DFT results

bixbyite In$_2$O$_3$, Ru substitutional on In, In site in a shell of 6 O, mean radius 2.18 Å, charge states +1 and 0 with net moments of 2 μB and 1 μB respectively by DFT (r2SCAN) (remark: one charge would lose its carrier to a band; such energies were too low in their lab check) => E$_{abs}$ for electron photoemission to the conduction band from q = 0 (vertical) 0.29 eV
YAG (Y$_3$Al$_5$O$_{12}$) (space group Ia$\bar{3}$d), K substitutional on Y by DD-RSH-CAM => nearest-neighbour distance d$_{NN}$ of K (neighbour: O), charge +1 2.45 Å, K off-site displacement, q = +1 0.08 Å, nearest-neighbour distance d$_{NN}$ of K (neighbour: O), charge 0 2.46 Å, K off-site displacement, q = 0 0.00 Å, nearest-neighbour distance d$_{NN}$ of K (neighbour: O), charge -1 2.48 Å, K off-site displacement, q = -1 0.01 Å
HfZrO$_4$ (space group P$\bar{1}$), Pt interstitial, ordered alloy, chemical potentials referenced to the elemental phases by rev-vdW-DF2 with HSE06 band edges (remark: a lower state may be missing; not checked against measurements) => midgap formation energy 4.04 eV, equilibrium charge state for a mid-gap Fermi level 2 e
beta-Si$_3$N$_4$, Tc substitutional on Si, charge +1, spin 1, about Cs symmetry, nucleus: Si with 4 N at 1.71 to 1.75 Å, 2.95 Å from the atom with the most spin by r²SCAN on HSE06 geometries => spin-up minus spin-down electron count in the atom's Voronoi cell 0.011 electrons
monoclinic ZrO$_2$, Au substitutional on Zr, spin magnetic moments of 0 and 1 μB in charge states +1 and 0, respectively by HISS (remark: one charge is never the lowest (negative U)) => offset ΔQ of the potential energy curve minima for charge states +1 and 0 4.24 amu^½ Å, largest atomic displacement between the +1 and 0 charge states 0.72 Å
step TaBr$_5$* + H* → TaBr$_4$* + HBr* on Si-terminated TaSi$_2$(10$\bar{1}$2) at a pre-existing H coverage of 13.8 per nm², in-plane cell area 1.53 nm² by r²SCAN+rVV10//rev-vdW-DF2 (remark: the same calculation in rev-vdW-DF2 missed its lab check on clean surfaces' barriers; the barrier may be too high, as the path starts above the reactants' lowest state; the layer rearranges into a higher form than its reference, and a lower one may exist; it binds differently on the clean surface) => TS energy shift, covered minus clean surface, gas-referenced 1.52 eV
non-crystalline In–Ga–Zn oxide with [In]:[Ga]:[Zn] = 1:3:6, O atom (bonded to 3 Ga; 3.87 Å from the defect) at an O vacancy holding two H (charge +2; as one H on metal and a hydroxyl; the missing O was bonded to 1 Ga and 3 Zn; nearest metals Ga at 1.6 Å, Zn at 2.1 Å, Zn at 2.1 Å, Zn at 2.6 Å and In at 3.4 Å) by DFT (r2SCAN) (remark: not checked against measurements; a learned potential made the glass; without the cell's charged background, about 0.2 eV higher per unit of positive charge; with the core hole its sign may differ) => initial-state ΔBE(O 1s) vs. the O mean in the defect-free film 0.77 eV, initial-state O 1s core-level shift (CLS) from the same atom's binding energy in the pristine structure 0.53 eV
non-crystalline In–Ga–Zn oxide with [In]:[Ga]:[Zn] = 2:3:1, Ga atom (bonded to 4 O; 2.57 Å from the defect) at an O vacancy holding two H (charge +2; as one H on metal and a hydroxyl; the missing O was bonded to 2 In and 1 Ga; nearest metals Ga at 1.8 Å, In at 2.1 Å, In at 2.5 Å, Ga at 2.9 Å and Zn at 3.1 Å) by DFT (r2SCAN) (remark: such values missed their lab check; a learned potential made the glass) => ⁷¹Ga quadrupole coupling constant (C_Q) -10.6 MHz, EFG tensor asymmetry 0.86
clean ($\bar{1}$11) facet of m-HfO$_2$, band of the Si-N stretch of N bonded to two C, Hf and Si (mixed with the symmetric Si-C stretch of CH3 bonded to Si; symmetric N-C stretch of CH3 bonded to N; one mode per cell) at the reacting site after the step SiMe2(NMe2)2 → SiMe2(NMe2)* + NMe2*, in-plane cell area of 1.3 nm² by r²SCAN+rVV10 (remark: not checked against measurements; the product may have lower forms) => infrared intensity per cell for polarization perpendicular to the surface 1.7 km/mol
4H-SiC, pair made of a Si vacancy defect and a S substitutional on C, 4H polytype, charge -1, spin 1/2, on the hexagonal site of C and the quasi-cubic site of Si, about C1 symmetry, nucleus: S with 3 Si at 2.16 to 2.18 Å, part of the defect, 3.02 Å from the atom with the most spin by hybrid DFT (HSE06) (remark: the isotropic part lacks core polarization) => A$_{iso}$(³³S) 7.99 MHz, dipolar part T of the ³³S hyperfine tensor (A∥ = A$_{iso}$ + 2T) 1.71 MHz
α-cristobalite SiO2(101) with 4.9 single silanols per nm², band of the rock of CH3 bonded to Si (the highest in wavenumber of 3 such; 3 modes per cell) at the reacting site before the step O-SiMe3* + GaMe3 → O-GaMe2* + SiMe4 (earlier: SiMe3(NMe2) binds at O-H and loses NMe2 as HNMe2), 1.6 nm² cell by r²SCAN+rVV10 (remark: such values missed their lab check in r2SCAN+rVV10) => intensity-weighted average harmonic wavenumber 857 cm⁻¹, ω$_{harm}$ (D in place of H) 751 cm⁻¹
hexagonal La2O3 (space group P-3m1), Cu on La's site, charge -1, spin 1/2, about Cs symmetry, nucleus: O with 1 Cu at 2.12 Å and 5 La at 2.63 to 2.94 Å, 2.12 Å from the atom with the most spin by PBEsol on HSE06 geometries => Fermi contact hyperfine coupling a$_{iso}$ of ¹⁷O -34.3 MHz, electron–nuclear dipolar coupling constant T for ¹⁷O (A∥ = A$_{iso}$ + 2T) -21.2 MHz, C$_Q$(¹⁷O) -4.07 MHz, spin-up minus spin-down electron count in the atom's Voronoi cell 0.141 electrons
the aqueous half-reaction [TiF5(OH)]²⁻ + H⁺ + e⁻ ⇌ [TiF5(H2O)]²⁻ by PBE0-D3(BJ)/SMD//B3LYP-D4 with no outer waters (remark: the same calculation in ωB97M-V/SMD missed its lab check; the method's mean absolute error on like measurements is 0.38 V) => standard reduction potential vs. SHE -0.67 V
clean (111) surface of iridium, band of the umbrella of CH3 bonded to Ir (one mode per cell) at the reacting site before the step Me* → CH2* + H* (earlier: Me is adsorbed alone), in-plane cell area of 1.0 nm² by r²SCAN+rVV10 (remark: not checked against measurements) => infrared intensity per cell for polarization perpendicular to the surface 0.0 km/mol
Cu on the Co site at the CSL interface between Si-terminated CoSi$_2$(111) and Si-terminated 3C-SiC(111), 1.10 nm² of interface per solute atom, surface cell ratio 9:13, relative rotation 13.9°, residual SiC strain 1.5% / 1.5% by DFT (PBEsol) (remark: the same calculation in r2SCAN missed its lab check; an idealized interface, with no sites tried inside the SiC) => Rice-Wang change in cleavage work per impurity atom (negative when embrittling), impurity left on the CoSi$_2$ side of the cleaved interface -0.33 eV
a Si dangling bond (backed by three C) near the interface of SiO2 on 4H-SiC(11-20), 0.8 Å into the 4H-SiC from interface 1, total charge +1, reaction: Si-H + H on an anion → bare Si + H2 by HISS + transition-state theory with a kT/h prefactor (remark: one path at one site in one model; the H2 is bound to the site; the same calculation in HSE06 missed its lab check) => log10(k$_f$/s⁻¹) with zero-point energy correction at 125 °C 1.9, log10(k$_f$/s⁻¹) with zero-point energy correction at 400 °C 6.6
Si-H bond oxidation by HO$_2$⁻ in water (Si cluster model SiH(SiH$_3$)F-H), 3 additional explicit water molecules, 1 M etchant, stepwise oxidation by LC-ωPBE-D3(BJ)/SMD//B3LYP-D4 (remark: this method missed its lab check) => free energy of the adduct intermediate relative to the isolated reactants at 25 °C -29.5 kJ/mol, G$_{rel}$ of TS2 (H–O formation + Si–H scission + O–O scission + H transfer, 25 °C, zero at isolated reactants) 60.9 kJ/mol, free energy of the product complex with respect to the isolated reactants at 25 °C -452.8 kJ/mol
the reaction Ru(PhEt)(chd)* → Ru(PhEt)* + chd* on Ru(10-15) precovered with 1.2 PhEt per nm², 1.69 nm² cell, PhEt: ethylbenzene, chd: 1,3-cyclohexadiene by harmonic transition-state theory on optB88-vdW//rev-vdW-DF2 (remark: the same calculation in rev-vdW-DF2 missed its lab check on clean surfaces' barriers; close to its periodic image, so may depend on the cell's size; may be too fast, as any rise to the separated fragments isn't counted) => log10 of the reactive sticking probability at 300 °C, assuming no blocking by the layer 0.0
initially clean Ge(100)-p(2×2) (asymmetric dimers) with 1.6 Cl/nm² added, recoil ejection of Cl from the surface, momentum imparted along the outward normal to the topmost atom, Cl, held to the surface by 1 Cl-Ge bond, 1.28 nm² surface cell at 0 K by r²SCAN molecular dynamics (remark: this method missed its lab check on differences between elements' cohesive energies) => recoil energy threshold 3.92 eV, threshold recoil energy / frozen-atom removal energy 1.08
gas-phase ligand exchange Hf(N(CH3)2)3Cp + Zn(C2H5)2 → Hf(N(CH3)2)2(C2H5)Cp + Zn(N(CH3)2)(C2H5) by ωB97M-V//ωB97X-D3(BJ) (remark: not checked against measurements) => heat of reaction ΔH at 298 K 65.1 kJ/mol, Gibbs free energy change for the reaction at 100 °C and 1 bar 62.7 kJ/mol, Gibbs free energy change for the reaction at 200 °C and 1 bar 61.9 kJ/mol, Gibbs free energy change for the reaction at 300 °C and 1 bar 61.1 kJ/mol, Gibbs free energy change for the reaction at 400 °C and 1 bar 60.3 kJ/mol
GaAlSb$_2$ (space group P$\bar{4}$m2), Sn substitutional on Al, atomically ordered alloy by HSE06 + a hydrogenic model with r²SCAN's band mass (remark: spin-orbit coupling matters here, and is left out; not converged with the cell's size; this method missed its lab check) => E(+/0) - E$_{VBM}$ 1.08 eV, E$_{CBM}$ - E(+/0) 0.01 eV
2H-AlN, pair made of a H interstitial and a Ge substitutional on Al, charge state -1, total spin 1/2, point group approx. Cs by hybrid DFT (HSE06) (remark: this charge is never the stable one) => summed spin population Σρ(Al) 0.10 electrons, summed spin population Σρ(Ge) 0.30 electrons, summed spin population Σρ(H) 0.01 electrons, summed spin population Σρ(N) 0.59 electrons
clean (110) surface of molybdenum, band of the antisymmetric Si-C stretch of CH3 bonded to Mo and Si (one mode per cell) at the reacting site after the step SiHMe3 → SiMe3* + H*, in-plane cell area of 1.1 nm² by r²SCAN+rVV10 (remark: the product may have lower forms) => average bond length for the stretching mode 1.917 Å, k$_∥$ (Cartesian, interatomic, along the bond) 10.1 eV/Å²
amorphous Ga-Zn-O with Ga:Zn = 1:1, O atom (bonded to 2 Ga and 1 Zn; 2.89 Å from the defect) at interstitial H (charge -1; as a hydroxyl; nearest metals Zn at 2.5 Å, Zn at 2.6 Å, Zn at 3.0 Å, Ga at 3.0 Å and Zn at 3.2 Å) by HSE06 on r²SCAN geometries (remark: such values missed their lab check; a learned potential made the glass; metals trap two of the electrons) => C_Q(¹⁷O) 4.88 MHz